DFT results

Within r2SCAN, LaAgSi (Immm) is found to have an imaginary part of the dielectric constant due to interband transitions at 3 eV of 8.6 and an imaginary part of the dielectric constant due to interband transitions at 5 eV of 7.0.
tetragonal CuIr2Ni (P4mm) was studied in r2SCAN, where its imaginary part of the dielectric constant due to interband transitions at 3 eV equals 16 and its imaginary part of the dielectric constant due to interband transitions at 5 eV equals 6.1.
rhombohedral Pd12BaGe6 (R-3m) was studied in r2SCAN, where its imaginary part of the dielectric constant due to interband transitions at 0.5 eV equals 73, its imaginary part of the dielectric constant due to interband transitions at 0.75 eV equals 42, its imaginary part of the dielectric constant due to interband transitions at 1 eV equals 26, its imaginary part of the dielectric constant due to interband transitions at 1.25 eV equals 21, its imaginary part of the dielectric constant due to interband transitions at 1.5 eV equals 18 and its imaginary part of the dielectric constant due to interband transitions at 2 eV equals 19.
Within r2SCAN, Ba2Pd6AlAs (R-3m) is found to have an imaginary part of the dielectric constant due to interband transitions at 3 eV of 9.6 and an imaginary part of the dielectric constant due to interband transitions at 5 eV of 4.9.
Ta5Nb6W (Immm) was studied in r2SCAN, where its imaginary part of the dielectric constant due to interband transitions at 0.5 eV equals 49, its imaginary part of the dielectric constant due to interband transitions at 0.75 eV equals 16, its imaginary part of the dielectric constant due to interband transitions at 1 eV equals 9.5, its imaginary part of the dielectric constant due to interband transitions at 1.25 eV equals 8.8, its imaginary part of the dielectric constant due to interband transitions at 1.5 eV equals 10 and its imaginary part of the dielectric constant due to interband transitions at 2 eV equals 13.
Within r2SCAN, tetragonal PtFe2Ge (P4/mmm) is found to have an imaginary part of the dielectric constant due to interband transitions at 3 eV of 13 and an imaginary part of the dielectric constant due to interband transitions at 5 eV of 9.5.
Within r2SCAN, Sc6PtAs2S3 (C2/m) is found to have an imaginary part of the dielectric constant due to interband transitions at 3 eV of 7.0 and an imaginary part of the dielectric constant due to interband transitions at 5 eV of 8.9.
Within r2SCAN, tetragonal Ni4Ca2Ge3As (P4mm) is found to have an imaginary part of the dielectric constant due to interband transitions at 0.5 eV of 45, an imaginary part of the dielectric constant due to interband transitions at 0.75 eV of 26, an imaginary part of the dielectric constant due to interband transitions at 1 eV of 15, an imaginary part of the dielectric constant due to interband transitions at 1.25 eV of 12, an imaginary part of the dielectric constant due to interband transitions at 1.5 eV of 10 and an imaginary part of the dielectric constant due to interband transitions at 2 eV of 8.6.
Within r2SCAN, hexagonal ZnAg3 (P6_3/mmc) is found to have an imaginary part of the dielectric constant due to interband transitions at 3 eV of 2.8 and an imaginary part of the dielectric constant due to interband transitions at 5 eV of 4.1.
orthorhombic In2PtSc3 (Cmmm) was studied in r2SCAN, where its imaginary part of the dielectric constant due to interband transitions at 0.5 eV equals 41, its imaginary part of the dielectric constant due to interband transitions at 0.75 eV equals 33, its imaginary part of the dielectric constant due to interband transitions at 1 eV equals 30, its imaginary part of the dielectric constant due to interband transitions at 1.25 eV equals 26, its imaginary part of the dielectric constant due to interband transitions at 1.5 eV equals 23 and its imaginary part of the dielectric constant due to interband transitions at 2 eV equals 18.
Within r2SCAN, hexagonal Zn2Ni6Fe (P-62m) is found to have an imaginary part of the dielectric constant due to interband transitions at 0.5 eV of 63, an imaginary part of the dielectric constant due to interband transitions at 0.75 eV of 48, an imaginary part of the dielectric constant due to interband transitions at 1 eV of 43, an imaginary part of the dielectric constant due to interband transitions at 1.25 eV of 34, an imaginary part of the dielectric constant due to interband transitions at 1.5 eV of 27 and an imaginary part of the dielectric constant due to interband transitions at 2 eV of 22.
orthorhombic Sn2Ga2Ba3 (Immm) was studied in r2SCAN, where its imaginary part of the dielectric constant due to interband transitions at 0.5 eV equals 3.0, its imaginary part of the dielectric constant due to interband transitions at 0.75 eV equals 9.0, its imaginary part of the dielectric constant due to interband transitions at 1 eV equals 12, its imaginary part of the dielectric constant due to interband transitions at 1.25 eV equals 14, its imaginary part of the dielectric constant due to interband transitions at 1.5 eV equals 13 and its imaginary part of the dielectric constant due to interband transitions at 2 eV equals 15.
Within r2SCAN, ZrNb2Pd9 (I4/mmm) is found to have an imaginary part of the dielectric constant due to interband transitions at 0.5 eV of 15, an imaginary part of the dielectric constant due to interband transitions at 0.75 eV of 13, an imaginary part of the dielectric constant due to interband transitions at 1 eV of 19, an imaginary part of the dielectric constant due to interband transitions at 1.25 eV of 23, an imaginary part of the dielectric constant due to interband transitions at 1.5 eV of 25 and an imaginary part of the dielectric constant due to interband transitions at 2 eV of 27.
orthorhombic Al2ZnMgBa (Imm2) was studied in r2SCAN, where its imaginary part of the dielectric constant due to interband transitions at 3 eV equals 15 and its imaginary part of the dielectric constant due to interband transitions at 5 eV equals 3.6.
orthorhombic PtPdBa (Imma) was studied in r2SCAN, where its imaginary part of the dielectric constant due to interband transitions at 3 eV equals 10 and its imaginary part of the dielectric constant due to interband transitions at 5 eV equals 7.7.
Within r2SCAN, trigonal Mo2Ta (P-3m1) is found to have an imaginary part of the dielectric constant due to interband transitions at 3 eV of 20 and an imaginary part of the dielectric constant due to interband transitions at 5 eV of 20.
tetragonal CoMnTi4 (P4/mmm) was studied in r2SCAN, where its imaginary part of the dielectric constant due to interband transitions at 0.5 eV equals 54, its imaginary part of the dielectric constant due to interband transitions at 0.75 eV equals 34, its imaginary part of the dielectric constant due to interband transitions at 1 eV equals 29, its imaginary part of the dielectric constant due to interband transitions at 1.25 eV equals 30, its imaginary part of the dielectric constant due to interband transitions at 1.5 eV equals 27 and its imaginary part of the dielectric constant due to interband transitions at 2 eV equals 23.
trigonal ordered Hf0.5Ti1.5N (P-3m1) was studied in r2SCAN, where its imaginary part of the dielectric constant due to interband transitions at 3 eV equals 11 and its imaginary part of the dielectric constant due to interband transitions at 5 eV equals 9.3.
Within r2SCAN, tetragonal ordered Hf0.5Ti0.5Mn (P4/mmm) is found to have an imaginary part of the dielectric constant due to interband transitions at 0.5 eV of 36, an imaginary part of the dielectric constant due to interband transitions at 0.75 eV of 21, an imaginary part of the dielectric constant due to interband transitions at 1 eV of 16, an imaginary part of the dielectric constant due to interband transitions at 1.25 eV of 9.6, an imaginary part of the dielectric constant due to interband transitions at 1.5 eV of 7.2 and an imaginary part of the dielectric constant due to interband transitions at 2 eV of 8.4.
Within r2SCAN, TiTa3N4 (Pm-3m) is found to have an imaginary part of the dielectric constant due to interband transitions at 0.5 eV of 32, an imaginary part of the dielectric constant due to interband transitions at 0.75 eV of 11, an imaginary part of the dielectric constant due to interband transitions at 1 eV of 7.4, an imaginary part of the dielectric constant due to interband transitions at 1.25 eV of 6.4, an imaginary part of the dielectric constant due to interband transitions at 1.5 eV of 5.5 and an imaginary part of the dielectric constant due to interband transitions at 2 eV of 4.6.
tetragonal GaY5Te4 (I4/m) was studied in r2SCAN+rVV10, where its imaginary part of the dielectric constant due to interband transitions at 3 eV equals 5.5 and its imaginary part of the dielectric constant due to interband transitions at 5 eV equals 7.8.
Within r2SCAN, cubic Rh4YSr (F-43m) is found to have an imaginary part of the dielectric constant due to interband transitions at 0.5 eV of 45, an imaginary part of the dielectric constant due to interband transitions at 0.75 eV of 51, an imaginary part of the dielectric constant due to interband transitions at 1 eV of 57, an imaginary part of the dielectric constant due to interband transitions at 1.25 eV of 59, an imaginary part of the dielectric constant due to interband transitions at 1.5 eV of 48 and an imaginary part of the dielectric constant due to interband transitions at 2 eV of 17.
Within r2SCAN, monoclinic Au2Pd2Sc3 (C2/m) is found to have an imaginary part of the dielectric constant due to interband transitions at 3 eV of 13 and an imaginary part of the dielectric constant due to interband transitions at 5 eV of 9.2.
MgMo6S8 (R-3) was studied in r2SCAN, where its imaginary part of the dielectric constant due to interband transitions at 3 eV equals 14 and its imaginary part of the dielectric constant due to interband transitions at 5 eV equals 9.9.
Within r2SCAN, tetragonal In5IrYb (P4/mmm) is found to have an imaginary part of the dielectric constant due to interband transitions at 0.5 eV of 51, an imaginary part of the dielectric constant due to interband transitions at 0.75 eV of 43, an imaginary part of the dielectric constant due to interband transitions at 1 eV of 33, an imaginary part of the dielectric constant due to interband transitions at 1.25 eV of 29, an imaginary part of the dielectric constant due to interband transitions at 1.5 eV of 28 and an imaginary part of the dielectric constant due to interband transitions at 2 eV of 23.
tetragonal Nb5Si2As (I4/mcm) was studied in r2SCAN, where its imaginary part of the dielectric constant due to interband transitions at 3 eV equals 16 and its imaginary part of the dielectric constant due to interband transitions at 5 eV equals 12.
monoclinic Al4AgCa (C2/m) was studied in r2SCAN, where its imaginary part of the dielectric constant due to interband transitions at 0.5 eV equals 94, its imaginary part of the dielectric constant due to interband transitions at 0.75 eV equals 80, its imaginary part of the dielectric constant due to interband transitions at 1 eV equals 59, its imaginary part of the dielectric constant due to interband transitions at 1.25 eV equals 40, its imaginary part of the dielectric constant due to interband transitions at 1.5 eV equals 37 and its imaginary part of the dielectric constant due to interband transitions at 2 eV equals 30.
cubic Co4Fe3Mn (Im-3m) was studied in r2SCAN, where its imaginary part of the dielectric constant due to interband transitions at 0.5 eV equals 14, its imaginary part of the dielectric constant due to interband transitions at 0.75 eV equals 11, its imaginary part of the dielectric constant due to interband transitions at 1 eV equals 17, its imaginary part of the dielectric constant due to interband transitions at 1.25 eV equals 27, its imaginary part of the dielectric constant due to interband transitions at 1.5 eV equals 28 and its imaginary part of the dielectric constant due to interband transitions at 2 eV equals 22.
Within r2SCAN, hexagonal PtCa (P6_3/mmc) is found to have an imaginary part of the dielectric constant due to interband transitions at 3 eV of 8.8 and an imaginary part of the dielectric constant due to interband transitions at 5 eV of 8.5.
CsCu4S3 (P4/mmm) was studied in r2SCAN, where its imaginary part of the dielectric constant due to interband transitions at 3 eV equals 1.7 and its imaginary part of the dielectric constant due to interband transitions at 5 eV equals 6.7.
Within r2SCAN, tetragonal AlCu3Pt12 (P4/mmm) is found to have an imaginary part of the dielectric constant due to interband transitions at 3 eV of 11 and an imaginary part of the dielectric constant due to interband transitions at 5 eV of 4.7.
Within r2SCAN, tetragonal GaTa5Ge2 (I4/mcm) is found to have an imaginary part of the dielectric constant due to interband transitions at 0.5 eV of 54, an imaginary part of the dielectric constant due to interband transitions at 0.75 eV of 38, an imaginary part of the dielectric constant due to interband transitions at 1 eV of 29, an imaginary part of the dielectric constant due to interband transitions at 1.25 eV of 27, an imaginary part of the dielectric constant due to interband transitions at 1.5 eV of 24 and an imaginary part of the dielectric constant due to interband transitions at 2 eV of 23.